the gas-phase reaction CH3NH2 → CH2NH2 + H was studied in r²SCAN+rVV10//PBE0-D3(BJ) (remark: not checked against measurements), where its reaction enthalpy ΔrH at T = 298 K equals 365.3 kJ mol⁻¹.
a Ru adatom on bare NiAl(110) (unreacted with the surface) was studied in r²SCAN+rVV10 (remark: this method missed its lab check), where its energy required to remove the adatom from the surface to vacuum as a free atom equals 4.54 eV.
The initial uptake of MoO2Cl2 after the inhibitor acetylacetone (enol) (100 Pa; a full layer wherever it stays) on clean Co(0001) compared with amorphous HfO2 with an OH density of 6.7 nm⁻² (precursor partial pressure 10 Pa) was studied in transition-state theory on optB88-vdW//r²SCAN+rVV10 (no better than guessing on published processes) (remark: r2SCAN+rVV10 missed its lab check on sticking probabilities; first steps on ideal surfaces, not a film's selectivity; one patch of a glass that a learned potential made; the limits are for a further step that takes 1 s or no time; this approach missed its lab check on selectivity; uptake on Co(0001) is rough; uptake on HfO2 is rough), where its lower bound on log10 of the ratio of uptake rates, Co(0001) to HfO2, at 250 °C equals -2.6 and its upper estimate of log10 of the uptake rate on Co(0001) relative to HfO2 at 250 °C equals 3.5.
Tricarbonyl(trimethylenemethane)ruthenium adsorbed on a full inhibitor layer of bis(dimethylamino)dimethylsilane (bound by SiMe2(NMe2)2 → SiC6H17N2* + ½ H2; 2.0 per nm²) on bare Mo(110) (1.54 nm² cell) was studied in optB88-vdW//r²SCAN+rVV10 (remark: not checked against measurements; it binds more strongly between the inhibitors), where its molecular adsorption energy, E(surface + molecule) − E(surface) − E(molecule) equals -0.60 eV.
The reaction Ru(EtCp)* + H2 → RuH* + EtCpH on amorphous SiO2 with 4.1 OH per nm², carrying the product of O-H* + Ru(EtCp)(dmpd) → O-Ru(EtCp)* + Hdmpd (1.45 nm² supercell, gas pressure 10 Pa) was studied in transition-state theory on rev-vdW-DF2//r²SCAN+rVV10 (remark: not checked against measurements; one patch of a glass that a learned potential made; the precursor's own reaction is doubtful; the reference surface isn't in its lowest form; the reference surface relaxed to a lower form; the saddle may be that of another motion; the slab has a lower form; with estimated vibrations), where its Arrhenius activation energy referenced to the adsorbed state at 250 °C equals 1.30 eV, its log k (base 10, k in s⁻¹) for the surface reaction from the adsorbed state at 250 °C equals 0.2, its log10(k_rev/s⁻¹) at 250 °C equals 4.6 and its base-10 logarithm of the per-site forward rate in s⁻¹ at 250 °C, assuming no reverse reaction equals -7.4.
Within DFT-r2SCAN, an O atom (bonded to 3 In and 1 Ga; 3.93 Å from the defect) at an O vacancy holding one H (charge -1; as H on metal; the missing O was bonded to 2 In and 2 Zn; nearest metals Ga at 1.6 Å, In at 1.6 Å, Zn at 2.1 Å, Ga at 3.2 Å and Zn at 3.4 Å) in amorphous In-Ga-Zn-O (In:Ga:Zn = 3:1:1) (remark: not checked against measurements; a learned potential made the glass; it may ionize in a larger cell; metals trap two of the electrons, and in HSE06 such forms are almost never as stable as charge +1; without the cell's charged background, about 0.2 eV higher per unit of positive charge; with the core hole its sign may differ) is found to have an initial-state O 1s core-level binding energy shift relative to the O average in the defect-free film of 0.23 eV and an initial-state ΔBE(O 1s) vs. the same atom without the defect of -0.01 eV.
Within CCSD(T)//ωB97X-D3(BJ), the gas-phase dissociative ionization e⁻ + GeHMe2Cl → GeHMeCl + CH3⁺ + 2 e⁻ (remark: not checked against measurements) is found to have a thermochemical threshold at 0 K of 13.26 eV.
Within DFT-HSE06, substitutional tantalum in diamond-cubic germanium (Fd-3m) (lowest-energy structure taken separately for each charge) is found to have a lowest principal value of the force dipole tensor at defect charge q = 0 (positive when it dilates the crystal) of 3.4 eV, an intermediate eigenvalue of the elastic dipole tensor in charge state 0 (positive for lattice expansion) of 3.4 eV and a highest principal component of the elastic dipole tensor, P_max (charge state 0, positive for expansion of the host) of 5.9 eV.
Within HISS, nickel at an interstitial site in 4H-carborundum (P63mc) (μ_tot(q = +1) = 1 μB, μ_tot(q = 0) = 0 μB) (remark: such values missed their lab check) is found to have a vertical emission energy for radiative capture of an electron by the defect in charge state +1 of 2.13 eV, a vertical defect-to-conduction-band transition energy, initial charge 0 of 3.05 eV, a vertical optical emission energy, defect to valence band, charge 0 before capture of 0.63 eV and a vertical absorption energy for exciting a valence band electron to the defect at charge +1 of 1.55 eV.
gaseous SiCl2(NMe2)⁻ (singlet, anion of: dichloro(dimethylamido)silicon) was studied in ωB97X-D3(BJ), where its E_ZPE equals 2.319 eV.
Within optB88-vdW//rev-vdW-DF2, N2H4 on Ni(111) (remark: the same calculation in rev-vdW-DF2 missed its lab check) is found to have an Ead (negative = bound) of -1.28 eV and an E_f (vs. NH3(g), H2(g)) of 0.61 eV.
Within PBE0-D3(BJ)/SMD//B3LYP-D4, H2PO4⁻-promoted hydrolytic scission of the Si–N bond of the Si3N4 model cluster Si(NH2)3-N(SiH3)2 in water (microsolvated by 3 extra waters, 1 mol/L etchant, associative route) (remark: this method missed its lab check; in ωB97M-V/SMD it lies below a neighboring minimum, so is no barrier from that side) is found to have a ΔG of TS2 vs. separated reactants (H transfer, 25 °C) of 2.0 kJ mol⁻¹.
The reaction B2H6 → H* + B2H5* (dissociative adsorption) on bare Cu(111) (0.88 nm² cell) was studied in r²SCAN+rVV10, where its Bader charge on the reacting Cu atom in the transition state equals 0.05 e, its Bader charge on the reacting B atom in the transition state equals 1.22 e and its Bader charge on the reacting H atom in the transition state equals -0.25 e.
Within TASK, an oxygen vacancy close to the interface between amorphous Al2O3 and (-201) β-Ga2O3 (within a-Al2O3, 2.6 Å beyond interface 2, first shell of 3 Al) (remark: one site in one model; includes a wider rearrangement of the stack; not converged with the cell's size; a lower structure may be missing; the same calculation in HSE06 missed its lab check) is found to have a (+2/0) charge transition level above the VBM of β-Ga2O3 of 3.20 eV.
A Ga atom (with a share of the trapped electrons; neighbours O at 1.82, 1.90 and 1.90 Å; nearest metal Ga at 2.36 Å; 1.72 Å from the defect) at an O vacancy (charge 0; the missing O was bonded to 3 Ga; nearest metals Ga at 1.5 Å, Ga at 1.7 Å, Ga at 2.7 Å, Zn at 3.1 Å and Zn at 3.2 Å) in amorphous Ga-Zn-O with Ga:Zn = 1:1 was studied in DFT-r2SCAN (remark: a learned potential made the glass), where its s-electron gain inside the atomic sphere vs. the same atom with no defect equals 0.08.
A Zn atom (bonded to 4 O; to 5 O without the defect; 3.51 Å from the defect) at an O vacancy holding one H (charge +1; as H on metal; the missing O was bonded to 2 In and 2 Zn; nearest metals Zn at 1.9 Å, In at 2.1 Å, In at 2.3 Å, Zn at 2.9 Å and Zn at 3.5 Å) in amorphous In-Zn-O with In:Zn = 1:2 was studied in DFT-r2SCAN (remark: such values missed their lab check; a learned potential made the glass), where its C_Q(⁶⁷Zn) equals -17.5 MHz and its EFG asymmetry parameter η equals 0.21.
SiH4_ad on the Si termination of tetragonal MoSi2(112) already bearing Mo adatoms at an areal density of 19.4 nm⁻² (1.24 nm² of surface per periodic cell) was studied in rev-vdW-DF2 (remark: the surface itself rearranges; it may split as it lands), where its shortest interfacial Si–Mo bond, adsorbate Si to surface Mo equals 2.60 Å, its shortest interfacial H–Mo bond, adsorbate H to surface Mo equals 1.79 Å and its longest intra-adsorbate Si-H bond length equals 1.88 Å.
gaseous MoMe(CO)3⁺ (cation of: tricarbonyl(methyl)molybdenum) was studied in ωB97M-V//ωB97X-D3(BJ), where its spin multiplicity of the ground state equals 1.
Within rev-vdW-DF2, an ordered monolayer of the alcohol C18H38O (R-OH → RO* + H*, R = octadecyl, H* on a surface anion) on pristine m-HfO2(-111) (4.58 molecules/nm², 2 per cell) (remark: protons moved, so the layer isn't quite the equation's product) is found to have a number of gauche dihedrals in the tail chains of 0 per cell, an average number of bonds between adsorbate and surface, Nb of 1 per molecule and a mean molecule–substrate oxygen–hafnium bond distance of 2.18 Å.
rupture of the silicon–carbon bond of the low-k organosilicate model compound Si(OSiH3)2(OH)-CH3 by the HF2⁻ anion in an aqueous medium (microsolvated by 3 extra waters, 1 mol/L etchant, associative route) was studied in LC-ωPBE-D3(BJ)/SMD//B3LYP-D4 (remark: this method missed its lab check), where its ΔG(separated reactants → reactant complex) at 25 °C equals 27.6 kJ mol⁻¹, its ΔG_TS1 referenced to the separate reactants (Si–F bond making and H transfer, T = 25 °C) equals 87.3 kJ mol⁻¹, its free energy ΔG of the reaction intermediate referenced to infinitely separated reactants (adduct, 25 °C) equals 59.2 kJ mol⁻¹, its G_rel(TS2) at 25 °C (Si–C bond rupture and H transfer, separated reactants = 0) equals 166.0 kJ mol⁻¹ and its Gibbs free energy of the product complex relative to the separated reactants at 25 °C equals -68.4 kJ mol⁻¹.
Within ωB97M-V//ωB97X-D3(BJ), the gas-phase dissociation AlMeBr2⁺ → AlMeBr⁺ + Br (remark: not checked against measurements) is found to have a dissociation energy at 0 K of 1.10 eV.
Within r²SCAN ΔSCF on r²SCAN+rVV10 geometries, a C atom (in C12H33HfN4; bonded to 2 H, N and C; C-N 1.48 Å, C-C 1.51 Å) of reacted Hf(NEtMe)4 (turned into C12H33HfN4 (with H from the slab, on O)) on (2×1)-reconstructed Si(100) surface with one Si–OH and one Si–H per dimer, all Si–OH on the same side of the row (surface coverage 0.42 nm⁻²) (remark: not checked against measurements; other products may be lower) is found to have a C 1s chemical shift referenced to the carbon atom bonded to 2 H, N and C in the free tetrakis(ethylmethylamido)hafnium molecule of -0.19 eV, an initial-state part of the C 1s shift (relative to C bonded to 2 H, N and C in gaseous Hf(NEtMe)4) of 0.75 eV and a final-state (screening) part of the C 1s shift (relative to C bonded to 2 H, N and C in gaseous Hf(NEtMe)4) of -0.94 eV.
monolayer SnSe2 on a polar monolayer of α-In2Se3-type In2S3 (1×1 on 1×1 cells, the polar layer strained to fit, as the polar layer's dipole switches from away from SnSe2 to toward it) was studied in HSE06-D3(BJ) on r²SCAN+rVV10 geometries (remark: not checked against measurements), where its energy change per unit area equals 0.89 meV/Å^2 and its change in the vacuum electrostatic potential offset V_top − V_bottom equals 3.389 V.
gaseous SiH2ClI (name: chloroiodosilane) was studied in ωB97X-D3(BJ), where its Hirshfeld charge on Si equals 0.29 e, its Hirshfeld atomic charge of each H equals -0.06 e, its Hirshfeld charge on Cl equals -0.12 e and its Hirshfeld charge on I equals -0.06 e.